DFT results

We ran transition-state theory on HSE06-D3(BJ)//r²SCAN+rVV10 on the reaction O-H* + RuCpEt(CO)2 → O-RuEt(CO)2* + CpH (RuCpEt(CO)2 = dicarbonyl(cyclopentadienyl)(ethyl)ruthenium) at a full inhibitor layer of (dimethylamino)trimethylsilane (bound by SiMe3(NMe2) + H* → SiC3H9* + C2H7N; 2.8 per nm²), less one molecule per cell, on amorphous SiO2 with 4.1 OH per nm² (1.45 nm² cell, gas at 10 Pa) (remark: not checked against measurements; one patch of a glass that a learned potential made; the slab has a lower form; with estimated vibrations) and found that its log₁₀ of the net reaction rate per surface site (s⁻¹) at 150 °C, side reactions ignored is -16.4, its log₁₀ of the net reaction rate per surface site (s⁻¹) at 250 °C, side reactions ignored is -13.0 and its log₁₀ of the net reaction rate per surface site (s⁻¹) at 350 °C, side reactions ignored is -10.9.
We ran transition-state theory on r²SCAN+rVV10 on the reaction N-H* + hexyne → N-(hexyne·H)* (hexyne = 3-hexyne) on OH- and NH-terminated β-Si₃N₄(0001) (6.0 OH/nm², 6.0 NH/nm²) (1.50 nm² surface unit cell, gas-phase pressure of 10 Pa) (remark: this method missed its lab check on sticking probabilities; a higher saddle may lie on the way; an unconfirmed saddle; the slab has a lower form; with estimated vibrations) and found that its log₁₀ of the net reaction rate per surface site (s⁻¹) at 150 °C, side reactions ignored is -37.2, its log₁₀ of the net reaction rate per surface site (s⁻¹) at 250 °C, side reactions ignored is -30.1, its log₁₀ of the net reaction rate per surface site (s⁻¹) at 350 °C, side reactions ignored is -25.3 and its log₁₀ of the net reaction rate per surface site (s⁻¹) at 450 °C, side reactions ignored is -21.8.
We ran transition-state theory on r²SCAN+rVV10 on the reaction Ru(EtCp)2 → C14H17Ru* + H* (by C-H scission; Ru(EtCp)2 = bis(ethylcyclopentadienyl)ruthenium) at a full inhibitor layer of hexanethiol (bound by HexSH → C6H13S* + ½ H2; 5.7 per nm²), less one molecule per cell, on bare Ru(0001) (1.57 nm² cell, gas at 10 Pa) (remark: not checked against measurements; assumes that the H is carried off; with estimated vibrations) and found that its log₁₀ of the net reaction rate per surface site (s⁻¹) at 150 °C, side reactions ignored is -9.5, its log₁₀ of the net reaction rate per surface site (s⁻¹) at 250 °C, side reactions ignored is -8.0 and its log₁₀ of the net reaction rate per surface site (s⁻¹) at 350 °C, side reactions ignored is -6.9.
When the reaction [C2H3O2]* + Hf(MeCp)2Me2 → Me* + [C2H3O2]Hf(MeCp)2Me* (Hf(MeCp)2Me2 = dimethylbis(methylcyclopentadienyl)hafnium) at a full inhibitor layer of acetic acid (bound by AcOH + OH* → C2H3O2* + H2O; 6.7 per nm²), less one molecule per cell, on amorphous HfO₂ with 6.7 OH/nm² (1.19 nm² surface unit cell, gas-phase pressure of 10 Pa) is calculated with transition-state theory on optB88-vdW//r²SCAN+rVV10 (remark: not checked against measurements; one patch of a glass that a learned potential made; the product can fall back, so it assumes a further step that takes 1 s; with estimated vibrations), the log₁₀ of the net reaction rate per surface site (s⁻¹) at 150 °C, side reactions ignored is -19.1, the log₁₀ of the net reaction rate per surface site (s⁻¹) at 250 °C, side reactions ignored is -18.3 and the log₁₀ of the net reaction rate per surface site (s⁻¹) at 350 °C, side reactions ignored is -17.8.